Simulation summary

| Crystal | Space group | Method | Result |
|---|---|---|---|
| orthorhombic SnPd3Ba3 | Cmcm | r2SCAN meta-GGA | ΔEf -0.7 eV per atom |
| monoclinic MnCo2Na3O6 | C2/m | r2SCAN+U | separation of the two highest valence bands in the VBM spin channel 1.09 eV |